Calculated properties

CuBiSe2(0001) slab in P3m1 | r²SCAN+rVV10 (remark: may be polar) | surface energy γ: 0.34 J/m2
Y4Mn3Al5 in P-6m2, (10-11) surface | r²SCAN | surface energy γ: 1.46 J/m2
TaMnBaNaO6(211) slab in F-43m | r²SCAN | surface energy γ: 1.14 J/m2
Ir2FeAl in Fm-3m, (110) surface | r²SCAN | surface energy γ: 2.24 J/m2
Cr2NbC2(01-18) slab in R-3m | r²SCAN | surface energy γ: 1.79 J/m2
K8MnGa4Al3O16(OH)4 in P1, (001) surface, no spin | r²SCAN | surface energy γ: 0.13 J/m2
CrCs8As14O4(110) slab in C2, spin-restricted | r²SCAN+rVV10 | surface energy γ: 0.23 J/m2
ordered Hg0.25Zn0.75S(110) slab in Pmn21 | r²SCAN | surface energy γ: 0.40 J/m2
AuNaF2(01-12) slab in R-3m | r²SCAN | surface energy γ: 0.29 J/m2
TaHf2C2N(01-14) slab in P-3m1 | r²SCAN | surface energy γ: 1.77 J/m2
niobium phosphide(110) slab in I41md | r²SCAN | surface energy γ: 2.30 J/m2
V5O6(112) slab in P-1 | r²SCAN | surface energy γ: 1.31 J/m2
AlNi9Lu2(111) slab in Cmmm | r²SCAN | surface energy γ: 2.13 J/m2
wurtzite CdTe in P63mc, (10-10) surface | r²SCAN | surface energy γ: 0.23 J/m2
Mn3VTe4 in P63/mmc, (11-20) surface | r²SCAN+rVV10 (remark: perhaps lowered by a distortion) | surface energy γ: 0.83 J/m2
BeNa2B2O5(100) slab in P21 | r²SCAN | surface energy γ: 0.15 J/m2
WC-type vanadium nitride(30-31) slab in P-6m2 | r²SCAN | surface energy γ: 3.32 J/m2
LAMOX(100) slab in P1 | r²SCAN | surface energy γ: 0.60 J/m2
K2CsP(100) slab in Fm-3m | r²SCAN | surface energy γ: 0.23 J/m2
SrCaFeNbO6 in C2/c, (100) surface | r²SCAN | surface energy γ: 2.06 J/m2
CuNiSc2(100) slab in P21/m, spin-restricted | r²SCAN | surface energy γ: 1.46 J/m2
W4VSi3(321) slab in I4/mcm | r²SCAN | surface energy γ: 2.64 J/m2
Cu2KF6(110) slab in Ima2 | r²SCAN+rVV10 | surface energy γ: 0.48 J/m2
PtBe in P213, (110) surface | r²SCAN | surface energy γ: 1.84 J/m2